Simulation summary

V_O with added N near the a-La<sub>2</sub>O<sub>3</sub>/a-SiO<sub>2</sub> interface, 0.5 Å deep in a-La<sub>2</sub>O<sub>3</sub>, measured from interface 1 | HISS (remark: one site in one model; shallow levels aren't counted; includes a wider rearrangement of the stack; a more oxidized form may be more stable) | equilibrium trap charge state with E<sub>F</sub> at E<sub>v</sub> of a-La<sub>2</sub>O<sub>3</sub>: 3 e | equilibrium defect charge in the n-type limit, E<sub>F</sub> = E<sub>C</sub> of amorphous La<sub>2</sub>O<sub>3</sub>: -1 e